DFT results

1. PdAuSn6Sb2 [C2]: r²SCAN minimum distance between any two atoms 2.743 Å
2. Sc5Co [C2/m]: r²SCAN minimum distance between any two atoms 2.612 Å
3. Al2Si2O7 [C2/m]: HSE minimum distance between any two atoms 1.579 Å
4. Na3BiO4 [P2/c]: r²SCAN minimum distance between any two atoms 2.058 Å
5. La8AgGa2 [C2/m]: r²SCAN minimum distance between any two atoms 3.122 Å
6. BaCaNi [P2_1/m]: r²SCAN minimum distance between any two atoms 2.439 Å
7. HfTi2Al4 [I4/mmm], (101) facet, film thickness 4.1 Å: r²SCAN (remark: doubtful) minimum distance between any two atoms 2.580 Å
8. Ti4C2O [C2/m]: r²SCAN minimum distance between any two atoms 2.072 Å
9. SrCa3Zn [Cm]: r²SCAN minimum distance between any two atoms 3.038 Å
10. YMoN3 [P2_1/m]: HSE minimum distance between any two atoms 1.754 Å
11. Ti2NbPd8 [C2/m]: r²SCAN minimum distance between any two atoms 2.597 Å
12. BiGaSe3 [P2_1/m]: GGA-PBEsol minimum distance between any two atoms 2.333 Å
13. CaO2 (calcium dioxide) [C2/c]: HSE minimum distance between any two atoms 1.465 Å
14. ordered In0.75Ga0.25As0.5Sb0.5 [C2/m]: GGA-PBEsol minimum distance between any two atoms 2.728 Å
15. Li2TaO3 [C2/m]: HSE minimum distance between any two atoms 1.970 Å
16. PdNiSn [P2_1/m]: r²SCAN minimum distance between any two atoms 2.551 Å
17. TaPd2Au6 [C2/m]: r²SCAN minimum distance between any two atoms 2.787 Å
18. In4AlP2Sb3 [C2]: r²SCAN minimum distance between any two atoms 2.399 Å
19. ScAgF4 [P2_1/c]: r²SCAN minimum distance between any two atoms 1.974 Å
20. Sc6AsS5 [C2/m]: r²SCAN minimum distance between any two atoms 2.605 Å
21. Pt2Ni8Ga [C2/m]: r²SCAN minimum distance between any two atoms 2.459 Å
22. La2CrO6 [C2/c]: HSE minimum distance between any two atoms 1.616 Å
23. Fe5Co4Ge [C2/m]: r²SCAN minimum distance between any two atoms 2.428 Å
24. Fe2Pt4Ni3 [C2/m]: r²SCAN minimum distance between any two atoms 2.537 Å
25. KFeCl4 [P21/c]: HSE minimum distance between any two atoms 2.202 Å
26. Ca2FeReO6 [P2_1/c]: GGA-PBEsol (remark: doubtful) minimum distance between any two atoms 1.924 Å
27. InAlTe3 [P21/c]: r²SCAN minimum distance between any two atoms 2.611 Å
28. Mo5Ag [P2/m]: r²SCAN minimum distance between any two atoms 2.673 Å
29. LaCO [C2/m]: GGA-PBEsol minimum distance between any two atoms 1.261 Å
30. Cd2ZnTe3 [Cc]: HSE minimum distance between any two atoms 2.668 Å
31. ordered In0.5GaAl0.5O3 [C2/c]: HSE minimum distance between any two atoms 1.817 Å
32. ZrSi2O6 [C2/c]: HSE minimum distance between any two atoms 1.610 Å